First-principles data

| formula | symmetry | system | functional | result |
|---|---|---|---|---|
| KAs2 | C2/m | (010) surface, 10.9 Å film | r²SCAN | electron affinity 3.15 eV |
| TiHfS2Se2 | Pm, No. 6 | - | optB88-vdW | DOS within ~0.4 eV of EF 0.191 states/eV per atom |